Compound  System  Method  Remark  Hf 4f7/2 CLS relative to the substrate component [eV]  Initial-state contribution to the Hf 4f7/2 core-level shift relative to the substrate peak [eV]  Core-hole screening contribution to the Hf 4f7/2 BE shift relative to the substrate signal [eV]
bare, unpassivated (1̄11) surface of the monoclinic polymorph of HfO₂  surface Hf atom (bonded to 6 O, and to Cl of the adsorbate; 1.3 Å below the adsorbate-free surface's top heavy atom; one of 4 alike) beside reacted PCl3 (split into Cl2P (on Hf and O) and Cl (on Hf)), θ = 0.76 nm⁻²  r2SCAN ΔSCF on r2SCAN+rVV10 geometries  its lab check passed, but had no case like this; other products may be lower; less sure for a transition metal in a compound  0.14  0.12  0.02